DFT results

Crystal; Space group; Theory; Result
BaInSn6; #38; r2SCAN; states at the Fermi level 0.44 per eV per atom
K3NaTc2O8; #12; r2SCAN; "mean Bader charge (K) 0.88 e; mean Bader charge (Na) 0.89 e; mean Bader charge (Tc) 2.34 e; mean Bader charge (O) -1.03 e"
K2CaMgAs2; #115; r²SCAN+rVV10; "electrons per atom (filled shells, K 3p) 6.0; band centre from the valence band top (filled shells, K 3p) -14.13 eV; electrons per atom (filled shells, As 4s) 1.8; band centre from the valence band top (filled shells, As 4s) -8.91 eV; electrons per atom (filled shells, As 4p) 4.9; band centre from the valence band top (filled shells, As 4p) -0.73 eV"
CuMnVO4; #63; r²SCAN+U; magnetic moment 0.00 μB/atom